DFT results

dissociative ionization of gaseous Al(CF<sub>3</sub>)<sub>2</sub> to Al(CF<sub>3</sub>)⁺ + CF<sub>3</sub> + 2e⁻ by electron impact / PBE0-D3(BJ)//ωB97X-D3(BJ) (remark: not checked against measurements) / thermochemical threshold energy at 0 K: 10.12 eV
polar orthorhombic (Pca21) Hf0.5Zr0.5O2 with Mg on 3.12% of the cation sites and compensating vacancies on 1.56% of the O sites, (001) film at -3% biaxial strain, one quasi-random Zr16Hf15MgO63 cell / r2SCAN+rVV10 / mean Born effective charge of Mg: 2.25 e / mean Born effective charge of Hf: 5.22 e / mean Born effective charge of Zr: 5.31 e / mean Born effective charge of O: -2.63 e
gas-phase dissociation AlH2(AsH3)⁻ → AlH(AsH3)⁻ (rearranged) + H / ωB97M-V//ωB97X-D3(BJ) (remark: not checked against measurements) / dissociation energy at 0 K: 1.15 eV
dissociation of adsorbed CHNH into adsorbed CNH and H on Ir(111) / optB88-vdW//rev-vdW-DF2 (remark: the same calculation in rev-vdW-DF2 missed its lab check) / activation barrier from the adsorbed reactant: 1.06 eV